DFT results

Crystal & Symmetry & Method & ρ × λ [10⁻¹⁶ Ω m²] & Resistivity–mean free path product along the most favorable axis [10⁻¹⁶ Ω m²] & Product of bulk resistivity and mean free path along the least favourable axis [10⁻¹⁶ Ω m²] & Charge-current spin polarization P$_j$ (majority spin positive) [%] \\
\hline
Cu5Al9TiS20 & R-3m & r²SCAN & 29.3 & 26.1 & 38.5 & 0.00 \\
Th3Ge2 & P4/mbm & r²SCAN & 19.5 & 18.2 & 22.7 & 0.00 \\